* K2PdCl4 (100)/YF3 (101) junction: r²SCAN+rVV10 with HSE06 band edges valence band offset ΔE_v (positive if lower in the substrate) 4.52 eV, conduction band offset ΔE_c (positive if lower in the substrate) -2.74 eV
* BaTiF6 (01-12)/AgTaF6 (110) junction: r²SCAN+rVV10 with HSE06 band edges valence band offset ΔE_v (positive if lower in the substrate) -2.31 eV, conduction band offset ΔE_c (positive if lower in the substrate) -0.866 eV
* Na2S (111)/BaCu2S2 (001) junction: r²SCAN+rVV10 with HSE06 band edges valence band offset ΔE_v (positive if lower in the substrate) -2.00 eV, conduction band offset ΔE_c (positive if lower in the substrate) -0.450 eV
* P-3m1 CaZn2P2(10-11) on Fm-3m KBr(110): r²SCAN+rVV10 with HSE06 band edges valence band offset ΔE_v (positive if lower in the substrate) 3.47 eV, conduction band offset ΔE_c (positive if lower in the substrate) -0.552 eV
* P-3m1 CaI2(0001) on P42/mnm SnO2(110): r²SCAN+rVV10 with HSE06 band edges valence band offset ΔE_v (positive if lower in the substrate) 1.84 eV, conduction band offset ΔE_c (positive if lower in the substrate) 3.27 eV
* Pnma SrCaSn(001) on R-3c CaCO3(10-14): r²SCAN+rVV10 with HSE06 band edges valence band offset ΔE_v (positive if lower in the substrate) 5.99 eV, conduction band offset ΔE_c (positive if lower in the substrate) -0.527 eV
* Pnma BaH2(100) on Pbam PbZrO3(100): r²SCAN+rVV10 with HSE06 band edges valence band offset ΔE_v (positive if lower in the substrate) 0.514 eV, conduction band offset ΔE_c (positive if lower in the substrate) 0.864 eV
* ScPdSb (110)/BaZnOS (110) junction: r²SCAN+rVV10 with HSE06 band edges valence band offset ΔE_v (positive if lower in the substrate) 1.56 eV, conduction band offset ΔE_c (positive if lower in the substrate) -1.42 eV
* I41/amd ScPO4(100) on F-43m InP(110): r²SCAN+rVV10 with HSE06 band edges valence band offset ΔE_v (positive if lower in the substrate) -3.44 eV, conduction band offset ΔE_c (positive if lower in the substrate) 1.88 eV
* rhombohedral CuAlO2 (01-12)/Ca4P2O (001) junction: r²SCAN+rVV10 with HSE06 band edges valence band offset ΔE_v (positive if lower in the substrate) -1.61 eV, conduction band offset ΔE_c (positive if lower in the substrate) -0.153 eV
* CaSb2O6 (10-11)/BeO (10-10) junction: r²SCAN+rVV10 with HSE06 band edges valence band offset ΔE_v (positive if lower in the substrate) -0.111 eV, conduction band offset ΔE_c (positive if lower in the substrate) -4.90 eV
* Ga2AsP (100) [zincblende (110)]/orthorhombic BaTiO3 (010) junction: r²SCAN+rVV10 with HSE06 band edges valence band offset ΔE_v (positive if lower in the substrate) 3.45 eV, conduction band offset ΔE_c (positive if lower in the substrate) 1.70 eV
* BaSe3 (100)/MgI2 (0001) junction, coincidence cell 2: r²SCAN+rVV10 with HSE06 band edges valence band offset ΔE_v (positive if lower in the substrate) 0.931 eV, conduction band offset ΔE_c (positive if lower in the substrate) -1.35 eV
* P63/mmc WS2(0001) on P42/mnm MgF2(101): r²SCAN+rVV10 with HSE06 band edges valence band offset ΔE_v (positive if lower in the substrate) 5.18 eV, conduction band offset ΔE_c (positive if lower in the substrate) -2.95 eV
* Ba2PCl (10-14)/SnO2 (110) junction, coincidence cell 3: r²SCAN+rVV10 with HSE06 band edges valence band offset ΔE_v (positive if lower in the substrate) 1.98 eV, conduction band offset ΔE_c (positive if lower in the substrate) 0.944 eV
* AgAlTe2 (110)/TiO2 (100) (P4_2/mnm) junction: r²SCAN+rVV10 with HSE06 band edges valence band offset ΔE_v (positive if lower in the substrate) 2.81 eV, conduction band offset ΔE_c (positive if lower in the substrate) 1.40 eV
* PdS2 (001)/CuInSe2 (103) junction: r²SCAN+rVV10 with HSE06 band edges valence band offset ΔE_v (positive if lower in the substrate) 0.118 eV, conduction band offset ΔE_c (positive if lower in the substrate) 0.282 eV
* Pmn21 Cu2MgSiSe4(110) on Fm-3m ZrO2(111): r²SCAN+rVV10 with HSE06 band edges valence band offset ΔE_v (positive if lower in the substrate) 2.71 eV, conduction band offset ΔE_c (positive if lower in the substrate) -0.167 eV
* SrMg2Bi2 (0001)/hexagonal MoTe2 (0001) junction: r²SCAN+rVV10 with HSE06 band edges valence band offset ΔE_v (positive if lower in the substrate) 1.50 eV, conduction band offset ΔE_c (positive if lower in the substrate) 0.856 eV
* InI (010)/Si (100) junction, coincidence cell 2: r²SCAN+rVV10 with HSE06 band edges valence band offset ΔE_v (positive if lower in the substrate) -0.470 eV, conduction band offset ΔE_c (positive if lower in the substrate) -0.169 eV
* Mg3Sb2 (10-11)/TiO2 (101) (P4_2/mnm) junction: r²SCAN+rVV10 with HSE06 band edges valence band offset ΔE_v (positive if lower in the substrate) 3.18 eV, conduction band offset ΔE_c (positive if lower in the substrate) 0.326 eV
* CdP2 (110)/BaSnF6 (11-20) junction, coincidence cell 2: r²SCAN+rVV10 with HSE06 band edges valence band offset ΔE_v (positive if lower in the substrate) 6.00 eV, conduction band offset ΔE_c (positive if lower in the substrate) 0.361 eV
* ZnTe (110)/BaZnO2 (10-10) junction, coincidence cell 2: r²SCAN+rVV10 with HSE06 band edges valence band offset ΔE_v (positive if lower in the substrate) 1.53 eV, conduction band offset ΔE_c (positive if lower in the substrate) -0.420 eV
* AlInN2 (100) [wurtzite (11-20)]/B6P (0001) junction, coincidence cell 2: r²SCAN+rVV10 with HSE06 band edges valence band offset ΔE_v (positive if lower in the substrate) -0.771 eV, conduction band offset ΔE_c (positive if lower in the substrate) -1.46 eV
* Li2S (111)/RbHoS2 (0001) junction: r²SCAN+rVV10 with HSE06 band edges (remark: 4f levels left out) valence band offset ΔE_v (positive if lower in the substrate) -2.13 eV, conduction band offset ΔE_c (positive if lower in the substrate) -0.961 eV
* PbS (100)/LaAsTe (101) junction: r²SCAN+rVV10 with HSE06 band edges valence band offset ΔE_v (positive if lower in the substrate) -0.514 eV, conduction band offset ΔE_c (positive if lower in the substrate) -0.526 eV
* SnTe (111)/Sr3GaN3 (0001) junction: r²SCAN+rVV10 with HSE06 band edges valence band offset ΔE_v (positive if lower in the substrate) 1.71 eV, conduction band offset ΔE_c (positive if lower in the substrate) 0.545 eV
* Cmcm InBr(010) on Fm-3m CaS(100): r²SCAN+rVV10 with HSE06 band edges valence band offset ΔE_v (positive if lower in the substrate) 1.15 eV, conduction band offset ΔE_c (positive if lower in the substrate) -0.936 eV
* F-43m CdSe(110) on Fm-3m Mg2Ge(110): r²SCAN+rVV10 with HSE06 band edges valence band offset ΔE_v (positive if lower in the substrate) -1.62 eV, conduction band offset ΔE_c (positive if lower in the substrate) -0.653 eV
* Na2PtO2 (001)/Si (100) junction, coincidence cell 3: r²SCAN+rVV10 with HSE06 band edges valence band offset ΔE_v (positive if lower in the substrate) -0.980 eV, conduction band offset ΔE_c (positive if lower in the substrate) 1.09 eV
* Na2S (110)/BaS (100) junction: r²SCAN+rVV10 with HSE06 band edges valence band offset ΔE_v (positive if lower in the substrate) -0.0986 eV, conduction band offset ΔE_c (positive if lower in the substrate) 0.422 eV
* LaCuOS (001)/Sb2Se3 (100) junction, coincidence cell 2: r²SCAN+rVV10 with HSE06 band edges valence band offset ΔE_v (positive if lower in the substrate) 0.706 eV, conduction band offset ΔE_c (positive if lower in the substrate) 2.22 eV